Q: What does HSE06+D3 give for chalcopyrite CuBTe₂?
A: The calculated minimum direct energy gap is 1.76 eV, the calculated band gap with SOC is 1.58 eV, the calculated density is 6.61 g/cc and the formation energy with respect to competing phases is 114 meV atom⁻¹.

Task: estimate the HSE06+D3 result for rhombohedral SiNF₇ [R3m].
Answer: magnetic moment 0.00 Bohr magnetons per atom

Q: What does r²SCAN+rVV10 give for a (20-21)-oriented surface of hexagonal ZrNi₂Be₃ [P6/mmm]?
A: The workfunction is 4.20 eV.

Q: What does r²SCAN+rVV10 give for tetragonal Na₂ZnSnO₄ [I-4]?
A: The calculated density is 4.45 g/cc, the formation energy with respect to competing phases is 150 meV atom⁻¹ and the E_coh is 4.10 eV/atom.